Nb2Ge (I4/mmm)
functional: DFT-r2SCAN
calculated density: 8.375 g cm⁻³
mean nearest-neighbour distance: 2.823 Å
unit-cell parameter a: 3.439 Å
lattice constant c: 8.663 Å
average Ge-site bond length (10 nearest neighbors): 2.838 Å

Mg2PdGaO6 (R3)
functional: SevenNet-l3i5 (machine-learned potential)
Hill-averaged shear modulus G_H: 50.23 GPa
Young's modulus (Voigt–Reuss–Hill average): 136.5 GPa
elastic modulus C11: 242.1 GPa
elastic modulus C12: 137.7 GPa
elastic modulus C13: 118.6 GPa
elastic modulus C33: 217.5 GPa

Ni5FeCo4 (P4/mmm), on the lattice of Mn5FeCo4
functional: SOGGA
density of states within about 0.2 eV of the Fermi energy: 1.781 states/eV per atom
electron spin polarization in an energy window around E_F: -78.48 %
largest single-site spin moment (m_max): 2.784 μ_B

rhombohedral Al₄Y₂InN₇ (R3m)
functional: DFT-r2SCAN
E_form: -1.2 eV/atom

rhombohedral Al₃Pd₄Hf (R3̄m)
functional: r2SCAN-L
average volume per atom: 15 Å^3/atom

SnV3S5Te3 (P3m1)
functional: r2SCAN+D3(BJ)
calculated density: 5.234 g cm⁻³
mean nearest-neighbour distance: 2.536 Å
unit-cell parameter a: 3.383 Å
lattice constant c: 26.08 Å
average Sn-site bond length (3 nearest neighbors): 2.525 Å

Pb3MgS4 (P4/mmm), +1% biaxial strain in the (001) plane
functional: DFT-PBEsol
remark: doubtful: the gap is so narrow that the bands may be inverted
harmonic mean of the directional hole effective masses: 0.096 m0

tetragonal Ga₄AgCuNi₆ (I4/mmm), +2% biaxial strain in the (100) plane
functional: PET-MAD-S 1.6 (machine-learned potential)
energy difference ΔE with respect to the unstrained lattice: 7.716 meV atom⁻¹
mean in-plane stress σ_∥ (positive = tensile): 4.900 GPa

tetragonal GaKSiS₄ (I4̄)
functional: DFT-PBEsol
remark: without LO-TO splitting
ω_max(Γ): 504 cm-1

monoclinic Na₂N₂F (C2/m)
functional: DFT-r2SCAN
E_form: -1.2 eV/atom

EuCa2Sn4 (Immm)
functional: BEEF-vdW
average volume per atom: 32 Å^3/atom

trigonal MgGeIn₂O₅ (P3m1)
functional: RPA@r2SCAN
E_form: -1.6 eV/atom

orthorhombic SnAg₂SrS₄ (I222), -1.6% uniaxial strain along [010]
functional: PET-OMAD-S+D3(BJ) (machine-learned potential)
energy difference ΔE with respect to the unstrained lattice: 0.662 meV atom⁻¹
uniaxial stress σ (positive in tension): -0.613 GPa

monoclinic GeH₂Cl₂ (C2/m)
functional: DFT-HSE06
calculated bandgap energy: 3.6 eV

trigonal Pb₂Hg₂SSe₃ (P3m1)
functional: DFT-HSE06
calculated lowest direct band-gap energy E_dir: 0.898 eV

monoclinic Sc₃Sb₂Te (C2/m), C2/m order
functional: MACE-MPA-0 (machine-learned potential)
E_form: -1.0 eV/atom

tetragonal TiSnSe₄ (P4̄2c)
functional: SevenNet-l3i5 (machine-learned potential)
elastic modulus C44: 6.09 GPa
ν_H: 0.389
polycrystalline longitudinal elastic wave velocity v_l: 2.092 km s⁻¹
polycrystalline shear wave velocity: 0.892 km s⁻¹
Debye temperature (elastic): 94.55 K

orthorhombic Hg₃MgS₂Se₂ (Fmm2)
functional: DFT-HSE06
average volume per atom: 27 Å^3/atom

cubic SnTi₃ (Pm3̄m), -2.4% biaxial strain in the (110) plane
functional: r2SCAN+SOC
density of states within about 0.2 eV of the Fermi energy: 1.220 states/eV per atom
energy difference ΔE with respect to the unstrained lattice: 16.74 meV atom⁻¹
mean in-plane stress σ_∥ (positive = tensile): -6.372 GPa

rhombohedral InHfTe₂ (R3̄m), on the lattice of HfInSe2
functional: DFT-r2SCAN
density of states within about 0.2 eV of the Fermi energy: 0.433 states/eV per atom
Fermi velocity averaged over the Fermi surface: 6.988 10⁵ m/s

HfV3Pb2C2 (P3m1)
functional: MS1
density of states within about 0.2 eV of the Fermi energy: 0.513 states/eV per atom

monoclinic Ge₆Si₅C₅ (Cm), at 2 GPa
functional: WC
calculated bandgap energy: 0.0 eV

rhombohedral InAlAu₂O₄ (R3̄m)
functional: DFT-r2SCAN
bulk modulus B_0: 162 GPa

tetragonal Al₂NiAg₂Ru₃ (P4/mmm), on the lattice of Ru3Ir2NiAl2
functional: DFT-PBEsol
calculated bandgap energy: 0.0 eV

rhombohedral SnCdPb₂S₄ (R3m)
functional: DFT-PBEsol
E_form: -0.5 eV/atom

tetragonal Bi₃Ag₄Ca₄Sb (I4mm)
functional: DFT-PBEsol
density of states within about 0.4 eV of the Fermi energy: 0.126 states/eV per atom
Hill-averaged shear modulus G_H: 21.11 GPa
Young's modulus (Voigt–Reuss–Hill average): 55.33 GPa
elastic modulus C11: 69.78 GPa
elastic modulus C12: 34.63 GPa
elastic modulus C13: 37.42 GPa

monoclinic IrHf₅ (C2/m)
functional: DFT-PBEsol
bulk modulus B_0: 127 GPa

cubic TlLi₃ (Fm3̄m)
functional: PET-OMat-S (machine-learned potential)
bulk modulus B_0: 22 GPa

cubic GaRu₂Ti (Fm3̄m), on the lattice of TiCo2Ga
functional: DFT-r2SCAN
mean nearest-neighbour distance: 2.509 Å
average Ru-site bond length (8 nearest neighbors): 2.509 Å

hexagonal InCoSc₃ (P6₃/mmc)
functional: PBEsol+DMFT
largest long-lived d-shell local moment in the paramagnetic state: 0.053 μ_B
max. instantaneous d moment: 1.369 μ_B
quasiparticle mass enhancement: 1.025

MoW3S7Te (P3m1)
functional: HSE06+D3(BJ)
E_form: -0.9 eV/atom

orthorhombic HfNa₂Cs₂Se₄ (C222)
functional: AM05
effective mass of electrons: 0.44 m0